| formula | symmetry | method | result |
|---|---|---|---|
| Pd2PtBi6 | P-31m | r2SCAN+rVV10 | elastic tensor component C11 118 GPa; elastic tensor component C12 71.3 GPa; elastic tensor component C13 73.1 GPa; elastic tensor component C33 85.9 GPa; elastic tensor component C44 43.5 GPa; elastic tensor component C15 9.0 GPa |
| C2 Ge1 In1 Ta4 | P-6m2 | r²SCAN | average partial charge on tantalum by Bader partitioning 1.39 e; average partial charge on indium by Bader partitioning -0.53 e; average partial charge on germanium by Bader partitioning -0.98 e; average partial charge on carbon by Bader partitioning -2.02 e |